Computed values

tetragonal YRu2B2 (space group #139)
functional: r²SCAN
atomic volume: 15 Å³ per atom

hexagonal MgNbB4 (space group #191)
functional: r²SCAN
crystal density: 4.71 g/cm^3
energy relative to the most stable decomposition products: 11 meV atom⁻¹
cohesive energy per atom: 6.00 eV atom⁻¹
total DOS at the Fermi energy: 0.34 per eV per atom